Within ωB97X-D3(BJ), gaseous SiBr2⁺ (doublet, cation of: dibromosilylene) is found to have a Si Hirshfeld charge of 0.59 e, a Hirshfeld net atomic charge on each bromine of 0.21 e, a Si Hirshfeld spin population of 0.63 and an unpaired spin population on each bromine from Hirshfeld analysis of 0.19.
Within ωB97X-D3(BJ), gaseous SiMe2(NH2)2⁺ (doublet, cation of: diaminodimethylsilane) is found to have a Si Hirshfeld charge of 0.53 e, a Hirshfeld charge on each CH3 ligand of 0.03 e, a Hirshfeld charge per amido ligand of 0.20 e, a Si Hirshfeld spin population of 0.02, a Hirshfeld fragment spin population per methyl ligand of 0 and a Hirshfeld spin population on each NH2 ligand of 0.49.
gaseous SiOCl (name: chlorooxosilicon) was studied in ωB97X-D3(BJ), where its Si Hirshfeld charge equals 0.47 e, its O Hirshfeld charge equals -0.41 e, its Cl Hirshfeld charge equals -0.06 e, its Si Hirshfeld spin population equals 0.62, its O Hirshfeld spin population equals 0.22 and its Cl Hirshfeld spin population equals 0.16.
Within ωB97X-D3(BJ), gaseous SiH2(CF3)⁺ (singlet, rearranged, cation of: dihydrido(trifluoromethyl)silicon) is found to have a Si Hirshfeld charge of 0.61 e and a Hirshfeld net atomic charge on each hydrogen of 0.00 e.
Within ωB97X-D3(BJ), gaseous SiHCl2I (name: dichloroiodosilane) is found to have a Si Hirshfeld charge of 0.30 e, a H Hirshfeld charge of -0.05 e, a Hirshfeld net atomic charge on each chlorine of -0.10 e and an I Hirshfeld charge of -0.04 e.
Within ωB97X-D3(BJ), gaseous Si(O)H2⁺ (doublet, cation of: dihydridooxosilicon) (remark: the ion is at best metastable) is found to have a Si Hirshfeld charge of 0.91 e, an O Hirshfeld charge of -0.03 e, a Hirshfeld net atomic charge on each hydrogen of 0.06 e, a Si Hirshfeld spin population of 0.05, an O Hirshfeld spin population of 0.89 and an unpaired spin population on each hydrogen from Hirshfeld analysis of 0.03.
gaseous SiF2ClBr⁻ (doublet, anion of: bromochlorodifluorosilane) was studied in ωB97X-D3(BJ), where its Si Hirshfeld charge equals 0.23 e, its Hirshfeld net atomic charge on each fluorine equals -0.25 e, its Cl Hirshfeld charge equals -0.34 e, its Br Hirshfeld charge equals -0.40 e, its Si Hirshfeld spin population equals 0.54 and its unpaired spin population on each fluorine from Hirshfeld analysis equals 0.03.
Within ωB97X-D3(BJ), gaseous SiMe(OH)2⁺ (singlet, cation of: dihydroxo(methyl)silicon) is found to have a Si Hirshfeld charge of 0.82 e, a sum of Hirshfeld atomic charges over the CH3 ligand of 0.16 e and a Hirshfeld partial charge of each hydroxide ligand of 0.01 e.
gaseous SiOI2⁺ (doublet, cation of: diiodooxosilicon) was studied in ωB97X-D3(BJ), where its Si Hirshfeld charge equals 0.49 e, its O Hirshfeld charge equals -0.10 e, its Hirshfeld net atomic charge on each iodine equals 0.30 e, its Si Hirshfeld spin population equals 0.02, its O Hirshfeld spin population equals 0.84 and its unpaired spin population on each iodine from Hirshfeld analysis equals 0.07.
gaseous SiHF2Cl⁻ (doublet, anion of: chlorodifluorosilane) was studied in ωB97X-D3(BJ) (remark: the ion is at best metastable), where its Si Hirshfeld charge equals 0.14 e, its H Hirshfeld charge equals -0.12 e, its min. signed Hirshfeld charge on one F atom equals -0.31 e, its most positive Hirshfeld charge on a single F atom equals -0.27 e, its Cl Hirshfeld charge equals -0.44 e and its Si Hirshfeld spin population equals 0.65.
Within ωB97X-D3(BJ), gaseous Si(OH)3(OMe)⁺ (doublet, cation of: trihydroxy(methoxy)silane) is found to have a Si Hirshfeld charge of 0.68 e, a Hirshfeld partial charge of each hydroxide ligand of -0.04 e, a Hirshfeld (stockholder) charge of coordinated methoxide of 0.46 e, a Si Hirshfeld spin population of 0.02, a net Hirshfeld spin on each coordinated OH group of 0.03 and an integrated spin density on the MeO moiety (Hirshfeld partitioning) of 0.93.
Within ωB97X-D3(BJ), gaseous Si(nPr)(OMe)⁻ (doublet, anion of: methoxo(propyl)silicon) is found to have a Si Hirshfeld charge of -0.29 e, a Hirshfeld charge on the propyl ligand of -0.36 e, a Hirshfeld (stockholder) charge of coordinated methoxide of -0.35 e, a Si Hirshfeld spin population of 0.75, a Hirshfeld spin population on the propyl ligand of 0.14 and an integrated spin density on the MeO moiety (Hirshfeld partitioning) of 0.11.
Within ωB97X-D3(BJ), gaseous SiClI3⁻ (doublet, anion of: chlorotriiodosilane) is found to have a Si Hirshfeld charge of 0.09 e, a Cl Hirshfeld charge of -0.21 e, a min. signed Hirshfeld charge on one I atom of -0.33 e, a most positive Hirshfeld charge on a single I atom of -0.22 e, a Si Hirshfeld spin population of 0.34 and a Cl Hirshfeld spin population of 0.03.
gaseous Si(CH2Ph)(OMe)3 (name: (benzyl)trimethoxysilane) was studied in ωB97X-D3(BJ), where its Si Hirshfeld charge equals 0.51 e, its Hirshfeld charge on the benzyl ligand equals -0.06 e, its lowest charge on any coordinated methoxy group from Hirshfeld population analysis equals -0.15 e and its highest Hirshfeld charge on a methoxy ligand equals -0.14 e.
Within ωB97X-D3(BJ), gaseous SiHF2Br (name: bromodifluorosilane) is found to have a Si Hirshfeld charge of 0.49 e, a H Hirshfeld charge of -0.05 e, a Hirshfeld net atomic charge on each fluorine of -0.18 e and a Br Hirshfeld charge of -0.07 e.
gaseous SiH2F2⁺ (doublet, cation of: difluorosilane) was studied in ωB97X-D3(BJ), where its Si Hirshfeld charge equals 0.85 e, its min. signed Hirshfeld charge on one H atom equals 0.07 e, its most positive Hirshfeld charge on a single H atom equals 0.26 e, its Hirshfeld net atomic charge on each fluorine equals -0.08 e, its Si Hirshfeld spin population equals 0.23 and its lowest Hirshfeld spin population among the hydrogen atoms equals 0.07.
gaseous SiMe2(OiPr) (name: isopropoxodimethylsilicon) was studied in ωB97X-D3(BJ), where its Si Hirshfeld charge equals 0.30 e, its least positive Hirshfeld (stockholder) charge on one coordinated methyl group equals -0.09 e, its most positive Hirshfeld partial charge among the CH3 ligands equals -0.07 e, its sum of Hirshfeld atomic charges over the isopropoxido ligand equals -0.14 e, its Si Hirshfeld spin population equals 0.71 and its minimum Hirshfeld spin population on a single methyl ligand equals 0.08.
gaseous SiFClI2⁻ (doublet, anion of: chlorofluorodiiodosilane) was studied in ωB97X-D3(BJ), where its Si Hirshfeld charge equals 0.16 e, its F Hirshfeld charge equals -0.24 e, its Cl Hirshfeld charge equals -0.23 e, its Hirshfeld net atomic charge on each iodine equals -0.35 e, its Si Hirshfeld spin population equals 0.40 and its F Hirshfeld spin population equals 0.01.
Within ωB97X-D3(BJ), gaseous SiFCl2I⁺ (doublet, cation of: dichlorofluoroiodosilane) is found to have a Si Hirshfeld charge of 0.47 e, a F Hirshfeld charge of -0.14 e, a min. signed Hirshfeld charge on one Cl atom of 0.04 e, a most positive Hirshfeld charge on a single Cl atom of 0.05 e, an I Hirshfeld charge of 0.57 e and a Si Hirshfeld spin population of 0.02.
Within ωB97X-D3(BJ), gaseous SiCl(OMe) (name: chloro(methoxo)silicon) is found to have a Si Hirshfeld charge of 0.30 e, a Cl Hirshfeld charge of -0.17 e and a Hirshfeld (stockholder) charge of coordinated methoxide of -0.12 e.
Within ωB97X-D3(BJ), gaseous SiCl3⁺ (singlet, cation of: silicon trichloride) is found to have a Si Hirshfeld charge of 0.62 e and a Hirshfeld net atomic charge on each chlorine of 0.13 e.
Within ωB97X-D3(BJ), gaseous SiMe3Et (name: ethyltrimethylsilane) is found to have a Si Hirshfeld charge of 0.38 e, a Hirshfeld charge on each CH3 ligand of -0.10 e and an ethyl ligand charge (Hirshfeld) of -0.09 e.
gaseous Si(nBu)F3 (name: butyltrifluorosilane) was studied in ωB97X-D3(BJ), where its Si Hirshfeld charge equals 0.58 e, its Hirshfeld charge on the butyl ligand equals 0.00 e and its Hirshfeld net atomic charge on each fluorine equals -0.19 e.
Within ωB97X-D3(BJ), gaseous SiF2(NMe2) (name: (dimethylamido)difluorosilicon) is found to have a Si Hirshfeld charge of 0.43 e, a Hirshfeld net atomic charge on each fluorine of -0.20 e, a NMe₂ fragment Hirshfeld charge of -0.04 e, a Si Hirshfeld spin population of 0.70, an unpaired spin population on each fluorine from Hirshfeld analysis of 0.07 and a Hirshfeld spin population of the NMe2 group of 0.16.
gaseous SiCpH3 (name: (cyclopentadienyl)silane) was studied in ωB97X-D3(BJ), where its Si Hirshfeld charge equals 0.31 e, its Hirshfeld charge on the Cp ligand equals -0.07 e and its q_Hirshfeld of each terminal H on the central Si equals -0.08 e.
Within ωB97X-D3(BJ), gaseous SiO⁺ (doublet, cation of: silicon monoxide) is found to have a Si Hirshfeld charge of 1.13 e, an O Hirshfeld charge of -0.13 e, a Si Hirshfeld spin population of 0.46 and an O Hirshfeld spin population of 0.54.
gaseous SiBr4⁻ (doublet, anion of: silicon tetrabromide) was studied in ωB97X-D3(BJ), where its Si Hirshfeld charge equals 0.12 e, its min. signed Hirshfeld charge on one Br atom equals -0.34 e, its most positive Hirshfeld charge on a single Br atom equals -0.22 e, its Si Hirshfeld spin population equals 0.43, its lowest Hirshfeld spin population among the bromine atoms equals 0.05 and its highest bromine atomic spin population (Hirshfeld) equals 0.23.
gaseous SiF4(py)⁺ (doublet, in loosely held pieces, cation of: tetrafluoro(pyridine)silicon) was studied in ωB97X-D3(BJ), where its Si Hirshfeld charge equals 0.70 e, its min. signed Hirshfeld charge on one F atom equals -0.17 e, its most positive Hirshfeld charge on a single F atom equals -0.15 e, its Si Hirshfeld spin population equals 0.01, its lowest Hirshfeld spin population among the fluorine atoms equals 0.00 and its highest fluorine atomic spin population (Hirshfeld) equals 0.01.
gaseous Si(OEt)2⁺ (doublet, cation of: diethoxosilicon) was studied in ωB97X-D3(BJ), where its Si Hirshfeld charge equals 0.73 e, its Hirshfeld charge on each ethoxo ligand equals 0.13 e, its Si Hirshfeld spin population equals 0.69 and its Hirshfeld spin population on each ethoxo ligand equals 0.16.
gaseous SiCl(NMe2)2 (name: chlorobis(dimethylamido)silicon) was studied in ωB97X-D3(BJ), where its Si Hirshfeld charge equals 0.30 e, its Cl Hirshfeld charge equals -0.17 e, its lowest Hirshfeld charge on a single dimethylamido ligand equals -0.08 e, its max. Hirshfeld charge per NMe₂ ligand equals -0.06 e, its Si Hirshfeld spin population equals 0.65 and its Cl Hirshfeld spin population equals 0.11.
Within ωB97X-D3(BJ), gaseous SiMe2⁺ (doublet, cation of: dimethylsilicon) is found to have a Si Hirshfeld charge of 0.72 e, a Hirshfeld charge on each CH3 ligand of 0.14 e, a Si Hirshfeld spin population of 0.73 and a Hirshfeld fragment spin population per methyl ligand of 0.14.
Within ωB97X-D3(BJ), gaseous SiCl2(OMe2) (name: dichloro(dimethyl ether)silicon) is found to have a Si Hirshfeld charge of 0.15 e, a min. signed Hirshfeld charge on one Cl atom of -0.21 e, a most positive Hirshfeld charge on a single Cl atom of -0.19 e and a Hirshfeld charge on the dimethyl ether ligand of 0.25 e.